DFT-r2SCAN run on Mn at the (10-12)[1-210] symmetric tilt grain boundary in hcp Ru, one solute atom per 0.69 nm² (remark: not checked against measurements) finished: solute energy at the most stable free-surface site on either side of the fracture, relative to substitutional solution in bulk Ru (negative = segregates) = -1.00 eV
DFT-r2SCAN run on W segregant at the N-terminated Ru(0001)/TiN(111) coincidence interface, Γ = 1/1.01 atoms/nm², 16:13 interface supercell, twisted by 13.9°, TiN lattice strained 0.3% and 0.3% (remark: not checked against measurements; an idealized interface, with no sites tried inside the TiN) finished: free-surface segregation energy of a solute from a substitutional site in bulk Ru to the Ru fracture surface (negative if bound) = -0.43 eV
DFT-r2SCAN run on Mo at the coincidence interface of Ru(0001) with Al-terminated α-Al2O3(0001), Γ = 1/0.76 atoms/nm², 3:1 interface supercell, twisted by 30°, Al2O3 lattice strained -1.6% and -1.6% (remark: not checked against measurements; an idealized interface, with no sites tried inside the Al2O3; the cell's two interfaces act on each other across the thin layer) finished: free-surface segregation energy of a solute from a substitutional site in bulk Ru to the Ru fracture surface (negative if bound) = -0.34 eV
DFT-r2SCAN run on Ni at the coincidence interface of Ru(0001) with β-Si3N4(0001), one solute atom per 1.58 nm², matched at 25:3 surface cells, rotated by 30°, Si3N4 strained by 2.6% and 2.6% (remark: not checked against measurements; an idealized interface, with no sites tried inside the Si3N4) finished: free-surface segregation energy of a solute from a substitutional site in bulk Ru to the Ru fracture surface (negative if bound) = -0.50 eV
DFT-r2SCAN run on Ti impurity at the coincidence-matched Ru(0001)/Ta(110) (bcc) heterointerface, Γ = 1/0.76 atoms/nm², 6:5 interface supercell, twisted by 19.5°, Ta lattice strained 0.2% and -1.8% (remark: not checked against measurements; an idealized interface, with no sites tried inside the Ta; the conductor would break within itself first) finished: surface segregation energy of the solute at the Ta fracture surface relative to a substitutional site in bulk Ru (negative = favorable) = 1.46 eV
DFT-r2SCAN run on Si at the Ru(0001)/N-terminated wurtzite AlN(000-1) coincidence interface, Γ = 1/0.76 atoms/nm², 4:3 interface supercell, twisted by 30°, AlN lattice strained 0.5% and 0.5% (remark: not checked against measurements; an idealized interface, with no sites tried inside the AlN) finished: free-surface segregation energy of a solute from a substitutional site in bulk Ru to the Ru fracture surface (negative if bound) = -1.17 eV
DFT-r2SCAN run on Cl segregated to the coincidence interface between Ru(0001) and Si-terminated 3C-SiC(111), Γ = 1/0.76 atoms/nm², 4:3 interface supercell, twisted by 30°, SiC lattice strained 1.4% and 1.4% (remark: not checked against measurements; an idealized interface, with no sites tried inside the SiC; includes a transfer of charge that parted faces wouldn't have) finished: E_seg,FS (solute, bulk Ru substitutional site to SiC fracture surface, negative if bound) = -7.14 eV